We ran DFT-r2SCAN on Bi$_{2}$O$_{2}$S (Pnnm) and found that its 1D u$_{rms}$(Bi) at 298 K is 0.105 angstrom, its 1D u$_{rms}$(O) at 298 K is 0.091 angstrom and its 1D u$_{rms}$(S) at 298 K is 0.140 angstrom. We ran r2SCAN+rVV10 on ScP2S6 (R3) and found that its 1D u$_{rms}$(Sc) at 298 K is 0.118 angstrom, its 1D u$_{rms}$(P) at 298 K is 0.109 angstrom and its 1D u$_{rms}$(S) at 298 K is 0.129 angstrom. We ran r2SCAN+rVV10 on BiInS$_{2}$ (R3m) and found that its 1D u$_{rms}$(Bi) at 298 K is 0.111 angstrom, its 1D u$_{rms}$(In) at 298 K is 0.156 angstrom and its 1D u$_{rms}$(S) at 298 K is 0.114 angstrom. We ran r2SCAN+U on Bi$_{2}$NiInO$_{6}$ (Pc) and found that its 1D u$_{rms}$(Bi) at 298 K is 0.076 angstrom, its 1D u$_{rms}$(Ni) at 298 K is 0.070 angstrom, its 1D u$_{rms}$(In) at 298 K is 0.070 angstrom and its 1D u$_{rms}$(O) at 298 K is 0.088 angstrom.